DFT results

With r²SCAN+rVV10, we obtain for the reaction PH3(g) → PH2* + H* (dissociative adsorption) at neighbouring atoms of two dimers in one row (bare Si and bare Si) on otherwise H-passivated Si(001)-2×1 surface (2.36 nm² surface cell) a change in activation energy on including ZPE, with the adsorbed state as the initial state of -0.09 eV, a ZPE correction to the transition state energy, referenced to the separated reactants of 0.00 eV, a change in the pre-reaction adsorption energy on including ZPE of 0.08 eV and a zero-point energy correction to the reaction energy from the separated reactants to the product of 0.05 eV.